Formula & Symmetry & experiment & Theory & Refractive index & Birefringence \\
\hline
rhombohedral Li$_2$ScZrN$_3$ (lithium scandium zirconium nitride) & R3m, No. 160 & - & r2SCAN, of the electrons alone, at long wavelengths & 2.722 & 0.452 \\
BaPbCl4 & I41/amd & - & r2SCAN, of the electrons alone, at long wavelengths & 1.863 & 0.014 \\
Hg(SCN)2 & C2/m & - & r2SCAN, of the electrons alone, at long wavelengths & 1.894 & 0.612 \\
monoclinic CaP$_2$Se$_6$Sn & Pc, No. 7 & - & r2SCAN, of the electrons alone, at long wavelengths & 2.755 & 0.034 \\
monoclinic AgAs$_2$NaS$_4$ & C2, No. 5 & - & r2SCAN, of the electrons alone, at long wavelengths & 3.021 & 1.267 \\
tetragonal GeNa$_2$S$_4$Zn & I$\bar{4}$, No. 82 & - & r2SCAN, of the electrons alone, at long wavelengths & 2.079 & 0.001 \\
δ-AlLiO$_2$ & - & AlLiO2 (orthorhombic, Pna21): refractive index 1.615 (at 589 nm, greatest principal value) & r2SCAN, of the electrons alone, at long wavelengths & 1.731 & 0.010 \\
orthorhombic CN$_4$Th$_2$ & Immm, No. 71 & - & r2SCAN, of the electrons alone, at long wavelengths & 2.173 & 0.148 \\
Ca2B6O11 & P21/c & - & r2SCAN, of the electrons alone, at long wavelengths & 1.657 & 0.069 \\
rhombohedral CsBiF$_6$ (cesium bismuth fluoride) & R$\bar{3}$, No. 148 & - & r2SCAN, of the electrons alone, at long wavelengths & 1.489 & 0.013 \\
hexagonal ScAlO$_3$ (scandium aluminum oxide) & P6$_3$/mmc, No. 194 & - & r2SCAN, of the electrons alone, at long wavelengths & 1.939 & 0.086 \\
LiRaF3 & Pm-3m & - & r2SCAN, of the electrons alone, at long wavelengths & 1.600 & 0.000 \\
CsLiZrTe3 & Cmcm & - & r2SCAN, of the electrons alone, at long wavelengths & 3.047 & 1.228 \\
Li2Ca(O2)2 & Pnnm & - & r2SCAN, of the electrons alone, at long wavelengths & 1.690 & 0.254 \\
orthorhombic GeLi$_2$O$_5$Ti & Pmn2$_1$, No. 31 & - & r2SCAN, of the electrons alone, at long wavelengths & 1.870 & 0.088 \\
rhombohedral Cs$_2$YAcS$_4$ (cesium yttrium actinium sulfide) & R$\bar{3}$m, No. 166 & - & r2SCAN, of the electrons alone, at long wavelengths & 2.084 & 0.140 \\